Simulation summary

PET-OMAD-S (machine-learned potential) predicts that the point defect V<sub>Y</sub><sup>0</sup> in AlYSi (space group P31m) (54-atom cell, from the pure elements) has a formation enthalpy of 2.84 eV.

PBEsol predicts that a neutral F interstitial in K2IrF6 (space group P-3m1) (27-atom cell, from the pure elements) has a formation enthalpy of -0.70 eV.

r²SCAN gives a neutral Co-on-Zn antisite (next to 8 Ti and 6 Zn) in Ti4CoZn3 (space group P4/mmm) (32-atom cell, from the pure elements) (remark: doubtful: the cells may be in different spin or electronic states, so their differences needn't come from the stated change) a formation enthalpy of -1.55 eV.

r²SCAN predicts that a neutral W vacancy in Ta4Nb3W (space group P4/mmm) (32-atom cell, from the pure elements) has a formation enthalpy of 3.01 eV.

r²SCAN predicts that a neutral Zn interstitial in La2Zn4Ga3Sn (space group P-4m2) (30-atom cell, from the pure elements) has a formation enthalpy of 2.18 eV.

HSE06 gives the point defect v<sub>Ta</sub><sup>0</sup> (site 1 of 4) in NbTa<sub>4</sub>VC<sub>6</sub> (space group P3m1) (48-atom cell, from the pure elements) (remark: doubtful: it includes the strain energy of another functional's geometry) a formation enthalpy of 5.14 eV.

HSE06 predicts that the point defect H<sub>i</sub><sup>0</sup> in NbHf<sub>4</sub>C<sub>2</sub>N<sub>3</sub> (space group I4mm) (50-atom cell, from the pure elements) (remark: doubtful: it includes the strain energy of another functional's geometry) has a formation enthalpy of 1.41 eV.

r2SCAN+D3(BJ)-ATM gives the point defect Rh<sub>i</sub><sup>0</sup> in RhIr<sub>2</sub>RuLa<sub>6</sub> (space group R3) (30-atom cell, from the pure elements) a formation enthalpy of -0.88 eV.

r²SCAN gives the point defect O<sub>i</sub><sup>0</sup> in Na<sub>3</sub>POS<sub>3</sub> (space group Cmc2<sub>1</sub>) (32-atom cell, from the pure elements) a formation enthalpy of -0.94 eV.

r²SCAN gives the point defect V<sub>Ge</sub><sup>0</sup> in SnGeSi<sub>6</sub> (space group Amm2) (64-atom cell, from the pure elements) (remark: doubtful) a formation enthalpy of 3.55 eV.

r2SCAN+rVV10 predicts that the point defect V<sub>Si</sub><sup>0</sup> (site 2 of 5) in Sn<sub>2</sub>Si<sub>5</sub> (space group C2/m) (42-atom cell, Sn-rich) (remark: doubtful: it includes the strain energy of another functional's geometry) has a formation enthalpy of 1.86 eV.

r2SCAN+rVV10 predicts that the point defect V<sub>B</sub><sup>0</sup> in AlGa<sub>2</sub>BAs<sub>4</sub> (space group R3m) (72-atom cell, from the pure elements) (remark: doubtful) has a formation enthalpy of 0.55 eV.

PET-OMat-S (machine-learned potential) predicts that the point defect V<sub>Cu</sub><sup>0</sup> (site 2 of 4) in In<sub>3</sub>Cu<sub>8</sub>Ag (space group Cm) (36-atom cell, from the pure elements) has a formation enthalpy of 0.88 eV.

r2SCAN+D3(BJ) gives the point defect Cs<sub>i</sub><sup>0</sup> in TiCsTe<sub>2</sub> (space group C2/c) (32-atom cell, from the pure elements) (remark: doubtful: it includes the strain energy of another functional's geometry) a formation enthalpy of -0.14 eV.

HSE06 gives a neutral Ir-on-Si antisite in Sr2IrCoSi2 (space group P-4m2) (24-atom cell, from the pure elements) (remark: doubtful: it includes the strain energy of another functional's geometry) a formation enthalpy of 3.53 eV.

PET-OMAD-S (machine-learned potential) gives the point defect Zn<sub>Mg</sub><sup>0</sup> (site 3 of 3) in ZnMg<sub>5</sub>O<sub>6</sub> (space group P4/mmm) (48-atom cell, from the pure elements) a formation enthalpy of 2.85 eV.